{"formula": "ordered TaReSe0.5Te3.5", "sg": "P3m1, trigonal", "xc": "r²SCAN", "DOS near EF (about ±0.4 eV) [states/eV per atom]": 0.651}
{"formula": "Si7C3Ge4", "sg": "R3m, rhombohedral", "case": "-3% biaxial strain in the (0001) plane, other dimensions held", "xc": "LDA", "DOS near EF (about ±0.4 eV) [states/eV per atom]": 0.169}
{"formula": "Zr6C5N", "sg": "P-3m1, trigonal", "xc": "r²SCAN", "DOS near EF (about ±0.4 eV) [states/eV per atom]": 0.151}
{"formula": "mercuric sulfide", "sg": "P3_121, trigonal", "xc": "WC", "remark": "doubtful", "DOS near EF (about ±0.4 eV) [states/eV per atom]": 0.305}